Calculated properties

transition-state theory on rev-vdW-DF2//r2SCAN+rVV10 run on NH₂/NH-terminated amorphous Si₃N₄ (4.3 NH₂/nm², 4.3 NH/nm²), reaction [C4H7O2]* + HfCl4 → Cl* + [C4H7O2]HfCl3 at a full inhibitor layer of butanoic acid (bound by nPrCOOH + NH2* → C4H7O2* + NH3; 4.3 per nm²), less one molecule per cell,, A = 1.16 nm², P = 10 Pa (remark: not checked against measurements; an unconfirmed saddle; its edge-sharing tetrahedra may be unusually reactive; one patch of a glass that a learned potential made; the slab has a lower form; with estimated vibrations) finished: log10 of the net turnover frequency in s⁻¹ at 150 °C, neglecting competing reactions = -8.8, log10 of the net turnover frequency in s⁻¹ at 250 °C, neglecting competing reactions = -6.3, log10 of the net turnover frequency in s⁻¹ at 350 °C, neglecting competing reactions = -5.4
transition-state theory on rev-vdW-DF2//r2SCAN+rVV10 run on non-crystalline SiO₂ with 4.1 surface OH groups per square nanometer, reaction O-H* + Hf(NMe2)4 → O-Hf(NMe2)3* + HNMe2 (Hf(NMe2)4 = tetrakis(dimethylamido)hafnium) at a full inhibitor layer of butylphosphonic acid (bound by BuPO3H2 + OH* → PC4H10O3* + H2O; 3.4 per nm²), less one molecule per cell,, A = 1.45 nm², P = 10 Pa (remark: not checked against measurements; a higher saddle may lie on the way; an unconfirmed saddle; one patch of a glass that a learned potential made; the separated products may be too high; the slab has a lower form; with estimated vibrations) finished: log10 of the net turnover frequency in s⁻¹ at 150 °C, neglecting competing reactions = 1.4, log10 of the net turnover frequency in s⁻¹ at 250 °C, neglecting competing reactions = 0.0, log10 of the net turnover frequency in s⁻¹ at 350 °C, neglecting competing reactions = -0.8
transition-state theory on rev-vdW-DF2//r2SCAN+rVV10 run on non-crystalline Al₂O₃ with 7.2 surface OH groups per square nanometer, reaction O-H* + MoO2Cl2 → O-MoO2Cl* + HCl at a full inhibitor layer of hexanethiol (bound by HexSH + OH* → C6H13S* + H2O; 4.5 per nm²), less one molecule per cell,, A = 1.11 nm², P = 10 Pa (remark: not checked against measurements; from a constrained structure, not a true saddle; one patch of a glass that a learned potential made; the separated products may be too high; the slab has a lower form; with estimated vibrations) finished: log10 of the net turnover frequency in s⁻¹ at 250 °C, neglecting competing reactions = -6.4, log10 of the net turnover frequency in s⁻¹ at 400 °C, neglecting competing reactions = -5.0, log10 of the net turnover frequency in s⁻¹ at 550 °C, neglecting competing reactions = -4.1
transition-state theory on rev-vdW-DF2//r2SCAN+rVV10 run on m-ZrO₂(1̄11) hydroxylated with 4.5 bridging OH nm⁻², reaction O-H* + HfCl4 → O-HfCl3* + HCl at a full inhibitor layer of butanal (bound by butanal + H* → C4H9O*; 3.0 per nm²), less one molecule per cell,, A = 1.33 nm², P = 10 Pa (remark: not checked against measurements; from a constrained structure, not a true saddle; the true top may be higher; with estimated vibrations) finished: log10 of the net turnover frequency in s⁻¹ at 150 °C, neglecting competing reactions = 3.0, log10 of the net turnover frequency in s⁻¹ at 250 °C, neglecting competing reactions = 4.1, log10 of the net turnover frequency in s⁻¹ at 350 °C, neglecting competing reactions = 4.1